We ran PBE0@PBE on the (11-20) surface of MgCdSSe (space group P3m1) (10.4 Å film) and found that its valence band maximum below the vacuum level is 6.9 eV. We ran GGA-PBE on Ti2PtNiSi2 (space group Pmc21) and found that its bulk modulus B is 180 GPa. When orthorhombic CrMnAs2 (space group Pmc21) is calculated with GGA-PBEsol, the magnetic moment per atom is 0.8 Bohr magnetons per atom. When the B1 lithium chloride (0 0 1) surface (film 7.7 angstroms in thickness) is calculated with HSE06@PBE, the valence band maximum below the vacuum level is 8.0 eV. We ran PBE+D3(BJ) on Bi substituting for Te in ScAsSe2Te (space group R3m) (1 in 7) and found that its cell length a is 3.866 Å, its lattice parameter c is 27.86 Å, its avg. dopant–NN distance (3 neighbors) is 2.822 Å and its change in average atomic volume is 0.001 %. When the cubic AuLiGa (1 1 0) surface (space group F-43m) (film 14.9 angstroms in thickness) is calculated with GGA-PBEsol, the avg. NN distance r_NN is 2.553 Å, the film thickness (nucleus to nucleus) is 13.30 Å and the min. internuclear distance is 2.483 Å. When the orthorhombic PdNiGe (1 0 0) surface (space group Pmn21) (film 3.9 angstroms in thickness) is calculated with r²SCAN (remark: doubtful: it includes the strain energy of another functional's geometry), the surface energy per unit area is 1.5 J m⁻². When the ferroelectric orthorhombic zirconium(IV) oxide (1 0 0) surface (film 10.6 angstroms in thickness) is calculated with r²SCAN (remark: doubtful: it includes the strain energy of another functional's geometry), the surface energy per unit area is 1.5 J m⁻². In the lab, ZrO2 (amorphous) shows a mean surface energy of 0.7 J/m² (surface enthalpy, derived from calorimetric data).